At the DFT-HSE06 level, Rb2ZnSiH6 (space group P63mc) shows a calculated band gap of 4.24 eV.
According to r²SCAN+rVV10, Ge$_{2}$WO$_{6}$ (space group Cmmm) has a calculated band gap of 0.17 eV.
According to DFT-r2SCAN, La2Nd2Ir11 (space group P-3m1) (remark: 4f levels left out) has a calculated band gap of 0.00 eV.
According to DFT-HSE06, P$_{4}$O$_{6}$ (space group P2$_{1}$/m) has a calculated band gap of 4.83 eV.
According to DFT-HSE06, SrFeO$_{4}$ (space group I4$_{1}$/amd) has a calculated band gap of 3.25 eV.
According to DFT-HSE06, GaIrTe4 (space group P2/m) has a calculated band gap of 0.00 eV.
At the DFT-HSE06 level, BaSr3HfSnO7S (space group C2/m) shows a calculated band gap of 4.42 eV.
According to DFT-PBEsol, CeThO$_{4}$ (space group P4/mmm) has a calculated band gap of 1.75 eV.
According to DFT-HSE06, NaAgAl$_{2}$O$_{4}$ (space group P$\bar{3}$m1) has a calculated band gap of 3.65 eV.
According to DFT-HSE06, Li$_{15}$MnO$_{8}$ (space group Pm) has a calculated band gap of 2.65 eV.
At the r²SCANh level, Cs6AlSb3 (space group P63/mmc) shows a calculated band gap of 0.18 eV.
According to DFT-r2SCAN, NaCaIr$_{2}$O$_{6}$ (space group Pmmn) has a calculated band gap of 0.00 eV.
At the DFT-r2SCAN level, Sr$_{2}$Bi$_{3}$FeO$_{12}$ (space group P$\bar{1}$) shows a calculated band gap of 0.83 eV.
According to DFT-HSE06, Ag2ZnSnS4 (space group Pm) has a calculated band gap of 0.96 eV.
At the r²SCAN+rVV10 level, BaAuC$_{8}$ (space group C2/m) shows a calculated band gap of 0.00 eV.
According to DFT-HSE06, BaPbAl$_{4}$O$_{2}$(BO$_{3}$)$_{4}$ (space group P$\bar{1}$) has a calculated band gap of 5.84 eV.